Task: estimate the r2SCAN+rVV10 result for a neutral Te vacancy in Mg3ZnTe4 (space group I-42m) (Te-rich).
Answer: formation energy 3.83 eV

Q: What does r2SCAN+rVV10 give for a neutral Rh vacancy in Cr2Rh3 (space group I4/mmm) (Rh-rich)?
A: The formation energy is 2.29 eV.

Task: estimate the r2SCAN result for a neutral vacancy on the oxygen sublattice in lanarkite-type dilead molybdate (O-rich).
Answer: formation energy 3.98 eV

Q: What does r2SCAN+rVV10 give for a neutral vacancy on the tellurium sublattice in barium cadmium telluride (Ba2CdTe3) (space group Pnma, orthorhombic) (Te-rich)?
A: The formation energy is 2.59 eV.

Task: estimate the r2SCAN+U result for a neutral vacancy on the oxygen sublattice in Zn2CoTeO6 (space group C2/c, monoclinic) (O-rich).
Answer: formation energy 3.19 eV

Q: What does r2SCAN give for a neutral vacancy on the gallium sublattice in titanium tantalum gallium nitride (Ti3TaGa2N2) (space group P3m1, trigonal) (Ga-rich)?
A: The formation energy is 2.34 eV.

Task: estimate the r2SCAN result for a neutral O vacancy in Al2IrO6 (space group P42/mnm) (O-rich).
Answer: formation energy 2.38 eV

Q: What does r2SCAN give for a neutral vacancy on the oxygen sublattice in calcium manganite (CaMnO3) (space group R-3, rhombohedral) (O-rich)?
A: The formation energy is 3.29 eV.

Q: What does r2SCAN give for a neutral vacancy on the lanthanum sublattice in La-Ir-Cu compound La2IrCu3 (space group R-3m, rhombohedral) (La-rich)?
A: The formation energy is -0.14 eV.

Task: estimate the r2SCAN+rVV10 result for a neutral vacancy on the antimony sublattice in CsSb2O4(PO4) (space group C2/m, monoclinic) (Sb-rich).
Answer: formation energy 10.32 eV

Task: estimate the r2SCAN result for a neutral vacancy on the selenium sublattice in cesium strontium tin selenide (Cs4SrSn3Se9) (space group R3, rhombohedral) (Se-rich).
Answer: formation energy 1.37 eV

Task: estimate the r2SCAN result for a neutral Ir vacancy in Fe5Ir3 (space group Cmmm) (Ir-rich).
Answer: formation energy 1.75 eV

Q: What does r2SCAN+rVV10 give for a neutral vacancy on the indium sublattice in AgIn2AsSe2 (space group I-4m2, tetragonal) (In-rich)?
A: The formation energy is 2.99 eV.

Task: estimate the r2SCAN result for a neutral vacancy on the indium sublattice in barium indium phosphide (BaIn2P2) (space group P21/m, monoclinic) (In-rich).
Answer: formation energy 2.13 eV

Q: What does r2SCAN+U give for a neutral vacancy on the oxygen sublattice in CrGeSbO6 (space group P42nm, tetragonal) (O-rich)?
A: The formation energy is 4.20 eV.

Task: estimate the r2SCAN result for a neutral vacancy on the chromium sublattice in barium chromium oxide (BaCr2O4) (space group Pmmn, orthorhombic) (Cr-rich).
Answer: formation energy 5.63 eV

Task: estimate the r2SCAN result for a neutral vacancy on the oxygen sublattice in thallium samarium tungsten oxide (TlSmW2O8) (space group C2/c, monoclinic) (O-rich).
Answer: formation energy 5.40 eV

Q: What does r2SCAN+rVV10 give for a neutral Pb vacancy in CaPbSe2 (space group R-3m) (Pb-rich)?
A: The formation energy is 2.34 eV.

Q: What does r2SCAN give for a neutral vacancy on the oxygen sublattice in strontium praseodymium oxide (SrPr2O4) (space group Pnma, orthorhombic) (O-rich)?
A: The formation energy is 6.57 eV.

Task: estimate the r2SCAN result for a neutral vacancy on the lanthanum sublattice in lanthanum gallium selenide (La2GaSe) (space group Cmcm, orthorhombic) (La-rich).
Answer: formation energy 2.34 eV

Task: estimate the r2SCAN result for a neutral vacancy on the oxygen sublattice in barium mercury oxide (BaHgO2) (space group R-3m, rhombohedral) (O-rich).
Answer: formation energy 2.39 eV

Q: What does r2SCAN+rVV10 give for a neutral vacancy on the copper sublattice in copper aluminum ditelluride (CuAlTe2) (space group I-42d, tetragonal) (Cu-rich)?
A: The formation energy is 0.18 eV.

Q: What does r2SCAN+rVV10 give for a neutral vacancy on the platinum sublattice in lanthanum platinum selenide (La4PtSe3) (space group Cmmm, orthorhombic) (Pt-rich)?
A: The formation energy is 2.79 eV.

Task: estimate the r2SCAN result for a neutral vacancy on the lanthanum sublattice in lanthanum rhodium germanide (LaRhGe) (space group P21/c, monoclinic) (La-rich).
Answer: formation energy 3.42 eV

Task: estimate the r2SCAN+rVV10 result for a neutral vacancy on the copper sublattice in CuIn2PSe2 (space group I-4m2, tetragonal) (Cu-rich).
Answer: formation energy 0.33 eV

Task: estimate the r2SCAN+U result for a neutral vacancy on the vanadium sublattice in titanium vanadium oxide (Ti2VO5) (space group C2/c, monoclinic) (V-rich).
Answer: formation energy 2.48 eV

Q: What does r2SCAN give for a neutral vacancy on the oxygen sublattice in NaTbSi2O6 (space group P-1, triclinic) (O-rich)?
A: The formation energy is 5.70 eV.

Task: estimate the r2SCAN result for a neutral vacancy on the indium sublattice in silver mercury indium telluride (AgHg2InTe4) (space group I-42m, tetragonal) (In-rich).
Answer: formation energy 2.82 eV

Q: What does r2SCAN give for a neutral vacancy on the scandium sublattice in Ca-Sc-Pd compound CaSc5Pd6 (space group P4/mmm, tetragonal) (Sc-rich)?
A: The formation energy is 2.14 eV.

Task: estimate the r2SCAN+rVV10 result for a neutral vacancy on the selenium sublattice in Tl2SiSe3 (space group P-1, triclinic) (Se-rich).
Answer: formation energy 2.09 eV

Task: estimate the r2SCAN result for a neutral vacancy on the oxygen sublattice in 6H-BaTcO3 (space group P63/mmc, hexagonal) (O-rich).
Answer: formation energy 4.21 eV

Q: What does r2SCAN give for a neutral N vacancy in Sc5Ti3N8 (space group R-3m) (N-rich)?
A: The formation energy is 3.69 eV.